Simulation summary

1. Y5CoLi4 (P4/mmm): PET-OMat-S (machine-learned potential) V/N 24.1 Å3/atom
2. InHf$_{4}$MgC$_{2}$ (P$\bar{6}$m2, no. 187): r²SCAN V/N 17.8 Å3/atom
3. BiSnY$_{4}$S$_{2}$ (P2/m, no. 10): vdW-DF3-opt2 V/N 25.3 Å3/atom
4. NbTiN (P4/nmm, no. 129): optB86b-vdW V/N 12.7 Å3/atom
5. CuNb$_{2}$CS$_{2}$ (P3m1, no. 156): SevenNet-0 (machine-learned potential) V/N 14.9 Å3/atom
6. Hf4Ir2Co (R-3m): r²SCAN V/N 18.7 Å3/atom
7. Sr$_{2}$Ca$_{2}$SiGe (P$\bar{4}$m2, no. 115), 4.5 GPa: GGA-PBEsol V/N 29.5 Å3/atom
8. bromoform (CHBr$_{3}$) (P6$_{3}$, no. 173), 4.5 GPa: SevenNet-l3i5+D3(BJ) (machine-learned potential) V/N 19.2 Å3/atom